First-principles data

Task: estimate the PBE+D3(BJ) result for WSSe (space group Cm).
Answer: mean distance from W to its 6 nearest neighbours 2.472 Å